First-principles data

r²SCAN predicts that thorium(IV) phosphide (No. 220) has a ⟨ε∞⟩ of 18.74.